compound, case, functional, remark, result
a-La₂O₃/a-SiO₂ interface with a nearby oxygen vacancy, "1.6 Å into the amorphous SiO2 from interface 1, at a site bonded to 2 Si", DFT-r2SCAN, one site in one model; a metastable level in HSE06; a nearby site is lower; a lower state of another sort isn't counted; the same calculation in HSE06 missed its lab check, transition level above valence band of amorphous La2O3 (+1/0) 0.05 eV
a-La₂O₃/a-HfO₂ interface with a nearby oxygen vacancy, "5.7 Å into the amorphous La2O3 from interface 1, at a site bonded to 4 La", TASK, one site in one model; a metastable level in HSE06; the glass itself may hold the carrier; the defect moves or rebonds away from this site; not converged with the cell's size; a lower structure may be missing; the same calculation in HSE06 missed its lab check, transition level above valence band of amorphous La2O3 (+2/0) 3.87 eV